Calculated properties

Q: What does r2SCAN+rVV10 with HSE06 band edges give for substitutional Ru on the Al site in In3AlAs4 (P-43m, cubic) (an ordered alloy, in the growth that favours it most, with chemical potentials relative to the elements of -0.63 eV for Ru and -0.83 eV for Al) (remark: not checked against measurements)?
A: The formation energy with Fermi level in mid gap is 2.32 eV.

Task: estimate the r2SCAN+rVV10 result for Mo adsorbed on free-standing single-layer h-BN (remark: the electrons may not be bound; such values missed their lab check).
Answer: transition level above valence band (0/-1) 5.23 eV and transition level relative to the vacuum level (0/-1) -0.81 eV

Task: estimate the ωB97M-V//ωB97X-D3(BJ) result for the gas-phase dissociation InMe2(OAc)⁺ → InMe(OAc) + CH3⁺ (remark: not checked against measurements).
Answer: dissociation energy at 0 K 3.91 eV

Task: estimate the harmonic transition-state theory on optB88-vdW//rev-vdW-DF2 result for ligand dissociation Co(CH3CH(CH2)NC(CH3)NCH(CH3)CH3)* → Co* + CH3CH(CH2)NC(CH3)NCH(CH3)CH3* on the mixed Al/Co-terminated (110) face of CoAl (remark: the same calculation in rev-vdW-DF2 missed its lab check on barriers; the program warned about an electronic state; the barrier may be far too high, as the path may not begin at the reactant's lowest pose; DFT didn't follow the whole path).
Answer: log10 of the forward rate constant in s⁻¹ (200 °C) 3.3, log10 of the forward rate constant in s⁻¹ (300 °C) 5.0, log10 of the forward rate constant in s⁻¹ (400 °C) 6.2 and log10 of the backward rate constant in s⁻¹ (300 °C, per site at unit coverages) 2.6

Task: estimate the GGA-PBEsol result for randomly placed Si atoms on Ti sites in titanium monosilicide (Pnma, orthorhombic) (3.1 per 100 lattice sites, or 6% of the Ti sites).
Answer: shortest distance from Ti to the nearest Ti 3.09 Å, shortest distance from Ti to the nearest Si 2.49 Å and shortest distance from Si to the nearest Si 2.27 Å

Task: estimate the r²SCAN result for PtTe (R-3m, rhombohedral) (r2SCAN structure) (remark: without dispersion, so weakly bound layers or chains may lie too far apart).
Answer: ballistic conductance per area (across the (0001) plane) 0.496 ×10¹⁵ S/m², ballistic conductance per area (across the (10-10) plane) 0.677 ×10¹⁵ S/m², ballistic conductance per area (across the (11-20) plane) 0.679 ×10¹⁵ S/m² and ballistic conductance per area (across the (10-11) plane) 0.674 ×10¹⁵ S/m²

Task: estimate the PBEsol ΔSCF on r2SCAN+rVV10 geometries result for a surface O atom (bonded to Si, and to C of the adsorbate; 1.1 Å below the adsorbate-free surface's top heavy atom) beside reacted MeCHO (inserted into a surface Si-O bond) on SiO2 (amorphous, 4.1 surface F per nm²) (coverage 0.69 per nm²) (remark: its lab check passed, but had no case like this; one small patch, and a learned potential made the glass; the surface is metastable, as it has a lower form; other products may be lower).
Answer: core-level O 1s binding energy (from the vacuum level of the adsorbate-free surface, calibrated to one measured line) 538.55 eV and core-level O 1s binding-energy shift (relative to the substrate's own line) -0.23 eV

Q: What does scalar-relativistic r2SCAN give for an isolated pair of neutral Te and Au atoms (lowest electronic state found, spin-unrestricted)?
A: The net number of unpaired spins (0.4 Å apart) is 1, the net number of unpaired spins (0.45 Å apart) is 1, the net number of unpaired spins (0.5 Å apart) is 1, the net number of unpaired spins (0.6 Å apart) is 3, the net number of unpaired spins (0.7 Å apart) is 1 and the net number of unpaired spins (0.8 Å apart) is 1.

Task: estimate the PBEsol on r2SCAN geometries result for an extra Na atom in amorphous TiN (relaxed from the largest voids, mean over sites) (remark: the same calculation in r2SCAN missed its lab check; a learned potential made the glass; the glass settled further at some sites; single hops understate the barrier to diffusion).
Answer: barrier of the easiest single hop 2.03 eV and solution energy at the easiest hop's saddle (against bulk Na) 2.92 eV

Q: What does transition-state theory on r2SCAN on r2SCAN+rVV10 geometries give for one H2O molecule in non-crystalline silicon oxycarbide containing 9 atom % C but no H (simulation cell Si42C10O64) (remark: not checked against measurements; the glass is a bond-switching model; for the intact gas, which may also react with the glass; uncertain by an order of magnitude or more; a real film may be far more permeable; in some cells the gas only turns or shifts at the saddle, or the top is approximate, as no saddle converged)?
A: The log10 of the permeability in mol/(m s Pa) (dilute gas, 200 °C, median over 5 cells) is -18.1, the log10 of the permeability in mol/(m s Pa) (dilute gas, 400 °C, median over 5 cells) is -17.2 and the log10 of the permeability in mol/(m s Pa) (dilute gas, 900 °C, median over 5 cells) is -16.1.

Q: What does r2SCAN+rVV10//rev-vdW-DF2 give for the reaction cyclo[C(CH3)(NCH3)N(CH3)Si]* → SiN(C(CH3)(NCH3))(CH3)* on Ir(111) (remark: not checked against measurements)?
A: The reaction energy (each species adsorbed separately) is -0.17 eV.

Q: What does r2SCAN with semicore states give for an O atom (bonded to 1 In and 2 Ga at 1.85 to 2.22 Å) in amorphous 1:2:1 indium-gallium-zinc oxide (defect-free, quenched sample 2) (remark: such values missed their lab check; a learned potential made the glass)?
A: The quadrupole coupling C_Q of ¹⁷O is 6.37 MHz.